First-principles data

[HSE06 ΔSCF on r2SCAN+rVV10 geometries] aminated monoclinic HfO2(001), with 3.8 bridging NH2 and 3.8 bridging OH per nm², surface Hf atom (bonded to 5 O, and to O of the adsorbate; 1.4 Å below the adsorbate-free surface's top heavy atom) beside reacted W(CO)6 (turned into C6H2NO6W (with NH2 from the slab, on Hf)), coverage 0.95 per nm² (remark: its lab check passed, but had no case like this; the surface is metastable, as it has a lower form; its calibration, in a metal, may not carry over; other products may be lower; less sure for a transition metal in a compound): Hf 4f7/2 binding energy (referenced to the vacuum level of the adsorbate-free surface, calibrated to one measured line) = 20.73 eV